First-principles data

formula; symmetry; functional; result
Ba3As3P3N8O6; #1; DFT-HSE06; "mass density 4.818 g cm⁻³; average nearest-neighbor distance ⟨dNN⟩ 1.772 Å; cell parameter a 6.466 Å; b-axis length 7.537 Å; c 7.593 Å; average distance from P to its 4 nearest neighbors 1.614 Å"
Na2PbSnCl6; #146; DFT-r2SCAN; "cell parameter a 7.293 Å; c 18.67 Å; mass density 3.386 g cm⁻³; average nearest-neighbor distance ⟨dNN⟩ 2.728 Å; average distance from Na to its 6 nearest neighbors 2.802 Å"
MgAg2SnS4; P-42m; r2SCAN+D3(BJ)-ATM; average volume per atom 23.6 Å³/atom
MgTiNi4; #216; vdW-DF-C09; average volume per atom 12.2 Å³/atom